Calculated properties

the reaction Ir(acac)(CO)2* + H* → Ir(CO)2* + Hacac* on Ir(111) (Hacac: acetylacetone (enol), acac: acetylacetonate) was studied in optB88-vdW//rev-vdW-DF2 (remark: the same calculation in rev-vdW-DF2 missed its lab check; the saddle is only one stage's, and another may be higher; DFT didn't follow the whole path; the saddle is mainly another motion than the bond's breaking), where its activation barrier from the separately adsorbed reactants equals 1.74 eV.
Within rev-vdW-DF2, the step Rh(CH2CHCH2)* + H* ⟶ CH3CHCH2* + Rh* on the Rh(111) slab (remark: this method missed its lab check; the saddle is only one stage's, and another may be higher; DFT didn't follow the whole path) is found to have an activation barrier from the separately adsorbed reactants of 0.74 eV.
oxygen-assisted abstraction HCOOH* + O* → HCOO* + OH* on Ru(0001) precovered with 11.8 O per nm² (1.02 nm² surface supercell) was studied in RPBE//rev-vdW-DF2, where its activation barrier from the separately adsorbed reactants equals 0.83 eV, its reverse activation barrier from the separately adsorbed products equals 0.75 eV and its energy of the transition state less that on the clean surface, both relative to the gas equals 1.87 eV.
the reaction Ti(N(CH3)2)2N* + H* → Ti(N(CH3)2)N* + HN(CH3)2* on N/Ti-terminated TiN(100) was studied in optB88-vdW//rev-vdW-DF2 (remark: the same calculation in rev-vdW-DF2 missed its lab check; the saddle is only one stage's, and another may be higher; DFT didn't follow the whole path), where its activation barrier from the separately adsorbed reactants equals 1.56 eV.
Within optB88-vdW//rev-vdW-DF2, the reaction MoO(OH)F2* + H* → MoOF2* + H2O* on the Mo(110) surface (remark: the same calculation in rev-vdW-DF2 missed its lab check; the saddle is only one stage's, and another may be higher; DFT didn't follow the whole path) is found to have an activation barrier from the separately adsorbed reactants of 1.77 eV.
the reaction H2* + Br* → HBr* + H* on Si-terminated TiSi(210) (axes b < c < a) was studied in optB88-vdW//rev-vdW-DF2 (remark: the same calculation in rev-vdW-DF2 missed its lab check), where its activation barrier from the separately adsorbed reactants equals 1.62 eV.
the reaction CH2CHCH* + O* → CHCHCH* + OH* on Ni(111) was studied in rev-vdW-DF2 (remark: this method missed its lab check), where its activation barrier from the separately adsorbed reactants equals 1.20 eV.